Computed values

alpha-Al2O3 (R-3c, No. 167), tellurium replacing oxygen, total magnetization (μB): 1 for q = -1, 0 for q = -2 by DD-r²SCAN (remark: one charge is never the lowest (negative U); such values missed their lab check) -> FWHM at 0 K of the luminescence from hole capture by a centre of charge -2 0.89 eV